ZrTiTe<sub>4</sub> (space group P2/m) / LDA (remark: doubtful: it includes the strain energy of another functional's geometry) / formation energy from the elements -0.80 eV per atom
Cd<sub>3</sub>STe<sub>2</sub> (space group Cm) / r²SCAN / formation energy from the elements -0.61 eV per atom
GaBNSb (space group Pmn2<sub>1</sub>) / GGA-PBEsol / formation energy from the elements 0.01 eV per atom
dirhodium phosphide (space group Fm-3m) / GGA-PBE (remark: doubtful: it includes the strain energy of another functional's geometry) / formation energy from the elements -0.76 eV per atom
anti-bixbyite trimagnesium diphosphide / PET-OMat-S (machine-learned potential) / formation energy from the elements -0.68 eV per atom; vs experimental value: formation enthalpy -464.6 kJ/mol, or -0.9631 eV/atom (298 K, relative to white phosphorus)
InGaSe<sub>2</sub> (space group P6<sub>3</sub>mc), ultrathin sheet, 1 layer / r²SCAN+D3(BJ) (remark: doubtful: it includes the strain energy of another functional's geometry) / formation energy from the elements -0.60 eV per atom
TaNbP<sub>2</sub> (space group Imm2) / MACE-MPA-0 (machine-learned potential) / formation energy from the elements -0.93 eV per atom
Sn<sub>4</sub>HfGe<sub>3</sub>N<sub>8</sub> (space group Pm) / GGA-PBE (remark: doubtful: it includes the strain energy of another functional's geometry) / formation energy from the elements -0.04 eV per atom
RuOs (space group C2/m) / PET-MAD-S 1.6 (machine-learned potential) / formation energy from the elements 0.00 eV per atom
HfTiSn<sub>2</sub>S<sub>8</sub> (space group C2/m) / MACE-MPA-0 (machine-learned potential) / formation energy from the elements -0.87 eV per atom
Fe<sub>4</sub>NiPd<sub>3</sub>B<sub>8</sub> (space group Cm) / GGA-PBE / formation energy from the elements -0.21 eV per atom
In6TeS5, sheet / RPBE (remark: doubtful: it includes the strain energy of another functional's geometry) / formation energy from the elements -0.47 eV per atom
Sn<sub>2</sub>S<sub>3</sub>Se (space group P2<sub>1</sub>/m) / SevenNet-0+D3(BJ) (machine-learned potential) / formation energy from the elements -0.50 eV per atom
Ga<sub>3</sub>PAs<sub>2</sub> (space group Imm2) / PBE+D3 / formation energy from the elements -0.38 eV per atom
SrPbHfTiO<sub>6</sub> (space group Pmm2) / SevenNet-l3i5 (machine-learned potential) / formation energy from the elements -2.84 eV per atom
α-molybdenum digermanide / GGA-PBE (remark: doubtful: it includes the strain energy of another functional's geometry) / formation energy from the elements -0.08 eV per atom
TiSn<sub>2</sub>NbS<sub>8</sub> (space group P3m1) / r²SCAN+rVV10 (remark: doubtful: it includes the strain energy of another functional's geometry) / formation energy from the elements -0.96 eV per atom
BaSnS<sub>2</sub> (space group P2<sub>1</sub>/c) / r²SCAN / formation energy from the elements -1.51 eV per atom
chromium trichloride, ultrathin sheet / SCAN (remark: doubtful: it includes the strain energy of another functional's geometry) / formation energy from the elements -1.55 eV per atom
zinc-blende SiGe / r²SCAN / formation energy from the elements 0.02 eV per atom
HfZrTi2O8 (space group Pm) / GGA-PBE (remark: doubtful: it includes the strain energy of another functional's geometry) / formation energy from the elements -3.16 eV per atom
Cs<sub>5</sub>Sr<sub>2</sub>BiSb<sub>2</sub> (space group I4mm) / GGA-PBE / formation energy from the elements -0.56 eV per atom
Zr<sub>2</sub>ScRu<sub>3</sub>P<sub>3</sub> (space group Amm2) / LDA / formation energy from the elements -1.25 eV per atom
GaAl<sub>4</sub>P<sub>4</sub>As (space group R3m) / GGA-PBEsol / formation energy from the elements -0.51 eV per atom